First-principles data

PET-OMat-S (machine-learned potential) run on tetragonal Al5 Mn3 (#123) (remark: without LO-TO splitting) finished: highest optical phonon frequency at Γ = 378 cm^-1
r2SCAN+rVV10 run on tetragonal HCl (hydrogen chloride) (#107), at 1.5 GPa finished: relative enthalpy ΔH vs. the Pnma polymorph = 35.23 meV atom⁻¹
MACE-MPA-0 (machine-learned potential) run on ZrTiMn2Co2 (Pc) finished: aggregate shear-wave velocity V_S = 2.592 km/s, elastic Debye temperature θ_D = 364.1 K
HSE12 run on trigonal As1 Hf1 Sb1 Ti1 (#156), P3m1 configuration, 38% heteroatomic pairs (remark: doubtful: it includes the strain energy of another functional's geometry) finished: configurational energy (P63mc ordering taken as zero) = -108.5 meV atom⁻¹
DFT (PBEsol) run on AlGa (R-3m), -0.5% biaxial strain in the (0001) plane (remark: doubtful: the k-mesh, or the interpolation on it, may be too coarse; without LO-TO splitting) finished: highest optical phonon frequency at Γ = 262 cm^-1
DFT-LDA run on monoclinic Ge2 S4 Sn1 Te2 (#8), keeping the Ti2SnS4Te2 lattice finished: average DOS within approximately ±0.2 eV of the Fermi level = 0.290 states/eV per atom
DFT (PBEsol) run on CaAsP (Pna21) finished: formation enthalpy = -0.58 eV/atom
r2SCAN meta-GGA run on trigonal Si1 W2 (#162) finished: lattice parameter a = 5.840 Å, unit-cell edge length c = 5.393 Å, density ρ = 12.38 g/cc, average nearest-neighbor distance = 2.437 Å, d_min(W–first shell) = 2.419 Å, longest center-to-vertex distance in the W coordination polyhedron = 2.474 Å